compound, space group, case, functional, result, experiment
In₂GaScN₄, #82, -, PBEsol, density 5.913 g/cm3; mean nearest-neighbour distance 2.028 Å; lattice parameter a 4.821 Å; lattice parameter c 9.675 Å; mean bond length between the Sc site and its 4 nearest neighbours 2.083 Å, -
InAl₆P₂Sb₅, #160, -, PBEsol, density 4.114 g/cm3; mean nearest-neighbour distance 2.559 Å; lattice parameter a 4.255 Å; lattice parameter c 73.19 Å; mean bond length between the Al site and its 4 nearest neighbours 2.591 Å, -
cubic perovskite barium zirconate, -, initial space group R3m, PBEsol, density 6.285 g/cm3; mean nearest-neighbour distance 2.263 Å; lattice parameter a 4.181 Å; shortest Zr–X distance (X any atom) 2.090 Å, "density = 6.26 g/cm³ (cubic, theoretical density), a = 4.192 Å (cubic perovskite)"
AuAg₄, #68, -, r²SCAN, density 10.75 g/cm3; mean nearest-neighbour distance 2.728 Å; lattice parameter a 5.527 Å; unit-cell edge length b 12.95 Å; lattice parameter c 5.425 Å; mean bond length between the Ag site and its 4 nearest neighbours 2.777 Å, -
GaInO3, R-3, -, PBEsol, density 6.916 g/cm3; mean nearest-neighbour distance 1.987 Å; lattice parameter a 5.237 Å; lattice parameter c 14.11 Å; mean bond length between the In site and its 6 nearest neighbours 2.192 Å, -
MnFe₃, #187, -, PBEsol, density 9.306 g/cm3; mean nearest-neighbour distance 2.385 Å; lattice parameter a 2.437 Å; lattice parameter c 7.719 Å; shortest Fe–X distance (X any atom) 2.383 Å, -
DyNbS₄, #119, -, PBEsol, density 4.515 g/cm3; mean nearest-neighbour distance 2.454 Å; lattice parameter a 5.015 Å; lattice parameter c 11.22 Å; mean bond length between the Dy site and its 6 nearest neighbours 2.599 Å, -
Pt₂V₂S₇Te, #156, -, PBE+D3(BJ), density 6.652 g/cm3; mean nearest-neighbour distance 2.423 Å; lattice parameter a 3.266 Å; lattice parameter c 22.81 Å; first-shell ⟨d⟩ at the Pt site 2.414 Å, -
Sc₂Se₂Te, #166, -, rev-vdW-DF2, density 4.767 g/cm3; mean nearest-neighbour distance 2.701 Å; lattice parameter a 3.965 Å; lattice parameter c 28.82 Å; mean bond length between the Sc site and its 6 nearest neighbours 2.822 Å, -
Pt2PdRuSi4, Pm, -, PBE, density 9.905 g/cm3; mean nearest-neighbour distance 2.432 Å; lattice parameter a 5.514 Å; unit-cell edge length b 3.511 Å; lattice parameter c 6.148 Å; angle β between the conventional lattice vectors a and c 90.53 deg, -
Fe₂Pt₃AuNi₂, #25, -, PBEsol, density 15.61 g/cm3; mean nearest-neighbour distance 2.591 Å; lattice parameter a 3.731 Å; unit-cell edge length b 3.831 Å; lattice parameter c 7.524 Å; mean bond length between the Au site and its 12 nearest neighbours 2.710 Å, -
ordered Mg₀.₂₅Zn₀.₇₅Te, #6, -, PBEsol, density 5.176 g/cm3; mean nearest-neighbour distance 2.646 Å; lattice parameter a 7.156 Å; unit-cell edge length b 4.338 Å; lattice parameter c 7.553 Å; angle β between the conventional lattice vectors a and c 90.03 deg, -
PtInSn, #115, -, PBEsol, density 10.83 g/cm3; mean nearest-neighbour distance 2.759 Å; lattice parameter a 4.534 Å; lattice parameter c 12.79 Å, -
ScB2N3, Fmm2, -, rev-vdW-DF2, density 3.050 g/cm3; mean nearest-neighbour distance 1.550 Å; lattice parameter a 5.724 Å; unit-cell edge length b 8.507 Å; lattice parameter c 4.857 Å; mean bond length between the Sc site and its 3 nearest neighbours 2.058 Å, -
TaReB, #69, -, PBE, density 16.61 g/cm3; mean nearest-neighbour distance 2.393 Å; lattice parameter a 4.857 Å; unit-cell edge length b 7.824 Å; lattice parameter c 7.956 Å; mean bond length between the Ta site and its 15 nearest neighbours 2.789 Å, -
MoPb2, P6222, -, PBE, density 12.46 g/cm3; mean nearest-neighbour distance 3.000 Å; lattice parameter a 5.547 Å; lattice parameter c 7.659 Å; mean bond length between the Pb site and its 10 nearest neighbours 3.130 Å, -